Calculated properties

scandium nitride (P42/mnm)
functional: MACE-MPA-0 (machine-learned potential)
remark: doubtful: the cell is unstable against strain in DFT
C11: 72.41 GPa
C12: 125.5 GPa
C13: 120.9 GPa
C33: 201.5 GPa
C44: 58.19 GPa

SrAgAs (Immm)
functional: DFT-HSE06
remark: without LO-TO splitting
highest Γ-point phonon frequency: 203 cm^-1

RbIn2TlSe4 (P-6m2)
functional: DFT (LDA)
remark: doubtful: it includes the strain energy of another functional's geometry
ΔHf: -0.64 eV atom⁻¹

TaNb2MoCo8 (P3m1), P = 10 GPa
functional: DFT-HSE06
near-Fermi-level density of states (DOS, window half-width ≈ 0.4 eV): 0.508 states/eV per atom
spin polarisation of the electronic states near the Fermi level: -6.17 %

CsLaSi2O6 (P4/mmm)
functional: DFT-PBEsol
ΔHf: -2.52 eV atom⁻¹

LiVPtCd (F-43m)
functional: r²SCAN+rVV10
hole effective mass (harmonic mean over directions): 0.254 m0

SmIr3B (Pm-3m)
functional: SevenNet-l3i5 (machine-learned potential)
GH: 56.80 GPa
Young's modulus (Voigt–Reuss–Hill average): 155.7 GPa
C11: 314.5 GPa
C12: 142.8 GPa
C44: 42.83 GPa
ν_VRH: 0.370

Re2MoSe4Te2 (P3m1)
functional: rVV10
near-Fermi-level density of states (DOS, window half-width ≈ 0.2 eV): 0.632 states/eV per atom

H4MnAs3NS6 (R3), under biaxial strain of +0.75% in the (0001) plane
functional: DFT-PBEsol
remark: doubtful
conduction-band effective mass: 0.89 m0

MoSn3S6Se2 (C2/m)
functional: DFT-r2SCAN
near-Fermi-level density of states (DOS, window half-width ≈ 0.4 eV): 0.466 states/eV per atom

Cu2HgSnS2Se2 (P1), P = 2 GPa
functional: DFT-HSE06
theoretical VBM–CBM gap: 0.49 eV

Sc5AuAg4 (P4/mmm)
functional: DFT-r2SCAN
ΔHf: -0.40 eV atom⁻¹

ordered Hf0.5Zr0.5SeTe (C2/m)
functional: r²SCAN+D3(BJ)
atomic volume: 28.6 Å³ per atom

Pb4CdSe2Te3 (R3m)
functional: DFT-HSE06
theoretical VBM–CBM gap: 0.85 eV

Ta2Cu2C (R-3m)
functional: r²SCAN+SOC
theoretical VBM–CBM gap: 0.00 eV

Nb3VSi2Sn2 (P-6m2)
functional: HSEsol
remark: doubtful
near-Fermi-level density of states (DOS, window half-width ≈ 0.4 eV): 0.295 states/eV per atom

ordered ZnS0.5Se0.5 (Cm), +0.5% [100] uniaxial strain
functional: DFT-r2SCAN
lattice parameter a: 14.55 Å
unit cell dimension b: 3.899 Å
lattice parameter c: 6.758 Å
density: 4.744 g/cm^3
average nearest-neighbor distance: 2.369 Å
shortest S–X distance (X in the first shell): 2.332 Å

ordered Cs0.5Rb0.5AgBr3 (P4/mmm), ordered P4/mmm structure with 67% unlike-atom pairs
functional: DFT-HSE06
near-Fermi-level density of states (DOS, window half-width ≈ 0.4 eV): 0.190 states/eV per atom

Rh8Cu (I4/mmm), P = 12 GPa
functional: DFT-PBEsol
near-Fermi-level density of states (DOS, window half-width ≈ 0.2 eV): 1.567 states/eV per atom

cubic pyrochlore calcium pyrotantalate, under biaxial strain of +2% in the (001) plane
functional: DFT-HSE06
theoretical VBM–CBM gap: 3.68 eV

SrMgYTaO6 (F-43m)
functional: MS2
hole effective mass (harmonic mean over directions): 1.125 m0

Ba3HfSnO7 (I4mm)
functional: MACE-MPA-0 (machine-learned potential)
atomic volume: 16.1 Å³ per atom

K4CuAgSbBi (Cm), +1.5% [001] uniaxial strain
functional: GLLB-SC
theoretical VBM–CBM gap: 2.39 eV

TaMoW6 (Cmmm)
functional: DFT (LDA)
remark: doubtful: it includes the strain energy of another functional's geometry
ΔHf: -0.04 eV atom⁻¹

Ge2MnReO6 (Fm-3m)
functional: DFT-r2SCAN
remark: doubtful
atomic volume: 11.6 Å³ per atom

SnHg3Se4 (I-42m)
functional: DFT-HSE06
ΔHf: -0.24 eV atom⁻¹

CaBi2HfO6 (P-6m2)
functional: DFT-PBEsol
remark: doubtful: two programs disagree under PBEsol
theoretical VBM–CBM gap: 0.58 eV

SnSi5 (R32)
functional: DFT-PBEsol
atomic volume: 22.0 Å³ per atom

ZrNbC (P-3m1), P = 5 GPa
functional: DFT-r2SCAN
near-Fermi-level density of states (DOS, window half-width ≈ 0.4 eV): 0.642 states/eV per atom

Pb4STe3 (R3m)
functional: MACE-MPA-0 (machine-learned potential)
B0: 26 GPa

BaTiV2O8 (P-3m1)
functional: TASK
conduction-band effective mass: 1.12 m0

Ni3Co3Ga2 (Pmmm), under biaxial strain of +3.6% in the (001) plane
functional: TASK
magnetization M: 0.75 μ_B/atom